Simulation summary

rev-vdW-DF2 gives solid Na3(C7H18NSi)3 (C7H18NSi has SMILES CC(C)(C)[N-][Si](C)(C)C) (molecular crystal, SG P-1, 2 f.u./primitive cell, disordered structure treated as ordered) a mean bond length ⟨d(Na–N)⟩ of 2.378 angstrom, a mean bridged Na–Na separation of 3.568 angstrom, a shortest intermolecular d(H···H) of 2.12 angstrom, a min. intermol. C-H dist. of 2.85 angstrom, a shortest intermolecular d(C···C) of 3.70 angstrom and a min. intermol. Na-C dist. of 3.01 angstrom.